Calculated properties

Sc6Zn2Ga (Immm)
functional: r2SCAN meta-GGA
absorption of a small sphere in water (400 to 700 nm): 23 μm²/μm³
absorption of a small sphere in water (700 to 1350 nm): 5.2 μm²/μm³

Ni₆Dy₃Si₂ (Im-3m)
functional: r2SCAN meta-GGA
absorption of a small sphere in water (400 to 700 nm): 18 μm²/μm³
absorption of a small sphere in water (700 to 1350 nm): 3.5 μm²/μm³

Ag₂TeO₄ (silver tellurate) (C2/m)
functional: r2SCAN meta-GGA
absorption of a small sphere in water (400 to 700 nm): 5.6 μm²/μm³
absorption of a small sphere in water (700 to 1350 nm): 2.4 μm²/μm³

Cu₂Mg₃Y (P6₃/mmc)
functional: r2SCAN meta-GGA
absorption of a small sphere in water (400 to 700 nm): 20 μm²/μm³
absorption of a small sphere in water (700 to 1350 nm): 3.8 μm²/μm³

Cu2Ag3Au2 (Cmmm)
functional: r2SCAN meta-GGA
absorption of a small sphere in water (400 to 700 nm): 30 μm²/μm³
absorption of a small sphere in water (700 to 1350 nm): 1.6 μm²/μm³

Al₂AgLa₈ (Immm)
functional: r2SCAN meta-GGA
absorption of a small sphere in water (400 to 700 nm): 16 μm²/μm³
absorption of a small sphere in water (700 to 1350 nm): 3.7 μm²/μm³

Bi₂Sr (P2₁/m)
functional: r²SCAN+rVV10
absorption of a small sphere in water (400 to 700 nm): 16 μm²/μm³
absorption of a small sphere in water (700 to 1350 nm): 3.9 μm²/μm³

CuMgBa (I4/mmm)
functional: r2SCAN meta-GGA
absorption of a small sphere in water (400 to 700 nm): 36 μm²/μm³
absorption of a small sphere in water (700 to 1350 nm): 5.6 μm²/μm³

AuPd₂La (Pmma)
functional: r2SCAN meta-GGA
absorption of a small sphere in water (400 to 700 nm): 17 μm²/μm³
absorption of a small sphere in water (700 to 1350 nm): 5.6 μm²/μm³

Sn₂AlMgBa (I-4m2)
functional: r2SCAN meta-GGA
absorption of a small sphere in water (400 to 700 nm): 11 μm²/μm³
absorption of a small sphere in water (700 to 1350 nm): 5.6 μm²/μm³

AuIr₃Y₄ (P4/mmm)
functional: r2SCAN meta-GGA
absorption of a small sphere in water (400 to 700 nm): 23 μm²/μm³
absorption of a small sphere in water (700 to 1350 nm): 5.9 μm²/μm³

GaMgYLa (F-43m)
functional: r2SCAN meta-GGA
absorption of a small sphere in water (400 to 700 nm): 13 μm²/μm³
absorption of a small sphere in water (700 to 1350 nm): 4.1 μm²/μm³

Sc3Au4Ga2 (C2/m)
functional: r2SCAN meta-GGA
absorption of a small sphere in water (400 to 700 nm): 18 μm²/μm³
absorption of a small sphere in water (700 to 1350 nm): 6.6 μm²/μm³

half-Heusler BiAuCa
functional: r²SCAN+rVV10
absorption of a small sphere in water (400 to 700 nm): 12 μm²/μm³
absorption of a small sphere in water (700 to 1350 nm): 3.8 μm²/μm³

Y6GeSb3Se2 (C2/m)
functional: r²SCAN+rVV10
absorption of a small sphere in water (400 to 700 nm): 13 μm²/μm³
absorption of a small sphere in water (700 to 1350 nm): 4.5 μm²/μm³

fcc praseodymium (Fm-3m)
functional: r2SCAN meta-GGA
absorption of a small sphere in water (400 to 700 nm): 17 μm²/μm³
absorption of a small sphere in water (700 to 1350 nm): 3.7 μm²/μm³

Pt₁₂NbSc₃ (P4/mmm)
functional: r2SCAN meta-GGA
absorption of a small sphere in water (400 to 700 nm): 7.3 μm²/μm³
absorption of a small sphere in water (700 to 1350 nm): 2.9 μm²/μm³

Hf₆NS (R-3)
functional: r2SCAN meta-GGA
absorption of a small sphere in water (400 to 700 nm): 14 μm²/μm³
absorption of a small sphere in water (700 to 1350 nm): 4.5 μm²/μm³

PdPtAg2 (R3m)
functional: r2SCAN meta-GGA
absorption of a small sphere in water (400 to 700 nm): 21 μm²/μm³
absorption of a small sphere in water (700 to 1350 nm): 4.7 μm²/μm³

RhSc₂Si₂ (P4/mbm)
functional: r2SCAN meta-GGA
absorption of a small sphere in water (400 to 700 nm): 13 μm²/μm³
absorption of a small sphere in water (700 to 1350 nm): 6.0 μm²/μm³

PbCs₂As₂S₆ (P-3m1)
functional: r²SCAN+rVV10
absorption of a small sphere in water (400 to 700 nm): 7.6 μm²/μm³
absorption of a small sphere in water (700 to 1350 nm): 4.0 μm²/μm³

La3Mg3Ir2In (P-62m)
functional: r2SCAN meta-GGA
absorption of a small sphere in water (400 to 700 nm): 15 μm²/μm³
absorption of a small sphere in water (700 to 1350 nm): 4.9 μm²/μm³

InAu₅Mg₄ (P4/mmm)
functional: r2SCAN meta-GGA
absorption of a small sphere in water (400 to 700 nm): 8.0 μm²/μm³
absorption of a small sphere in water (700 to 1350 nm): 1.9 μm²/μm³

La2PS (P4/mmm)
functional: r²SCAN+rVV10
absorption of a small sphere in water (400 to 700 nm): 11 μm²/μm³
absorption of a small sphere in water (700 to 1350 nm): 23 μm²/μm³

TiW (P21/m)
functional: r2SCAN meta-GGA
absorption of a small sphere in water (400 to 700 nm): 13 μm²/μm³
absorption of a small sphere in water (700 to 1350 nm): 5.1 μm²/μm³

Zn₂NiCa₂ (C2/m)
functional: r2SCAN meta-GGA
absorption of a small sphere in water (400 to 700 nm): 24 μm²/μm³
absorption of a small sphere in water (700 to 1350 nm): 5.6 μm²/μm³

Sn₂Mg₂Sr (P4/nmm)
functional: r2SCAN meta-GGA
absorption of a small sphere in water (400 to 700 nm): 11 μm²/μm³
absorption of a small sphere in water (700 to 1350 nm): 6.1 μm²/μm³

IrMnSi (P-62m)
functional: r2SCAN meta-GGA
absorption of a small sphere in water (400 to 700 nm): 14 μm²/μm³
absorption of a small sphere in water (700 to 1350 nm): 4.5 μm²/μm³

In₂TiMg (P4/mmm)
functional: r2SCAN meta-GGA
absorption of a small sphere in water (400 to 700 nm): 10 μm²/μm³
absorption of a small sphere in water (700 to 1350 nm): 3.8 μm²/μm³

Al₄ZnCu₃La₂ (P-4m2)
functional: r2SCAN meta-GGA
absorption of a small sphere in water (400 to 700 nm): 18 μm²/μm³
absorption of a small sphere in water (700 to 1350 nm): 7.1 μm²/μm³

Hf4NiGe (I422)
functional: r2SCAN meta-GGA
absorption of a small sphere in water (400 to 700 nm): 18 μm²/μm³
absorption of a small sphere in water (700 to 1350 nm): 4.8 μm²/μm³

TcPaH₅ (Immm)
functional: r2SCAN meta-GGA
absorption of a small sphere in water (400 to 700 nm): 12 μm²/μm³
absorption of a small sphere in water (700 to 1350 nm): 4.2 μm²/μm³